Simulation summary

La3Ni4Br (space group R-3m, no. 166) / DFT (r2SCAN) / calculated band gap: 0.00 eV
Zn3In3As4Te2 (space group P-4m2, no. 115), (101) surface plane / r2SCAN+rVV10 / surface energy: 0.65 J/m²
Li3SrCaPN4 (space group P21, no. 4), site: Sr / an estimate of Ce³⁺'s light (r2SCAN+U ΔSCF and a learned potential's force constants, scaled to measurement) / estimated energy of Ce³⁺'s 5d-4f emission: 2.15 eV
Ti3TaN4 (space group R-3m, no. 166) / DFT (r2SCAN) / net moment: 0.00 μB per atom
Mg2RhAgSb2 (space group P21/m, no. 11) / r2SCAN+rVV10 / volume: 20.5 Å³ per atom
Li3Ti3W5Os5Ir3Si8 (space group Amm2, no. 38), (010) surface plane / DFT (r2SCAN) / work function: 3.45 eV
Pt4Si (space group R-3m, no. 166) / DFT (r2SCAN) / density: 16.84 g/cm³ / energy above competing phases: 135 meV/atom / cohesive energy: 5.81 eV/atom / states at Fermi level: 0.50 per eV per atom
PtGeS (space group Pca21, no. 29) / DFT (r2SCAN) / volume: 17.1 Å³ per atom
HfSb2 (space group C2/m, no. 12) / DFT (r2SCAN) / bulk modulus: 81 GPa
Ba6In2O9 (space group I4/m, no. 87) / DFT (r2SCAN) / density-of-states mass of the electrons: 0.42 mₑ / density-of-states mass of the holes: 4.24 mₑ / electrons' least distance to the next band, among the states near their edge: 1.14 eV / electron mass in the lightest direction: 0.41 mₑ / electron mass in the heaviest direction: 0.44 mₑ / distance from the electrons' edge to the other spin's: 0.00 eV
Y2Pd5Si2 (space group P4/mmm, no. 123), (102) surface plane / DFT (r2SCAN) / surface energy: 1.58 J/m²
CuPaO4 (space group I4/mcm, no. 140) / DFT (r2SCAN) / energy of formation: -2.44 eV per atom